First-principles data

Q: What does r2SCAN meta-GGA give for AlSb(110) with a Eu overlayer?
A: The energy per unit interface area is -2.06 J m-2.

Q: What does r2SCAN meta-GGA give for AlAs(110) with a Ho overlayer?
A: The energy per unit interface area is -2.96 J m-2.